alpha-Al2O3, gold atom occupying an aluminum lattice site (Au_Al), overall spin moment 1 μB when the defect charge is -1, 0 μB when it is -2 by hybrid DFT (HSE06) (remark: such values missed their lab check) => Franck–Condon shift d_FC in charge state -1, from the geometry of charge state -2 1.50 eV, HR factor, q = -1, starting at the q = -2 geometry 65, energy of the effective phonon mode at charge -1, 1D configuration coordinate for the -1/-2 transition 18 meV, Franck–Condon shift d_FC in charge state -2, from the geometry of charge state -1 1.79 eV, HR factor, q = -2, starting at the q = -1 geometry 85, energy of the effective phonon mode at charge -2, 1D configuration coordinate for the -1/-2 transition 17 meV